Simulation summary

GaAl2P3 (P3m1) by HSE06@PBE => calculated band gap 2.25 eV
NiAs-type niobium(II) sulfide, -2.25% uniaxial deformation along [112̄0] by DFT-PBEsol => density of states within about 0.2 eV of the Fermi level 0.646 states/eV per atom, mean Fermi velocity 5.311 10⁵ m/s, energy relative to the unstrained cell 3.472 meV/atom, uniaxial stress, positive in tension -3.649 GPa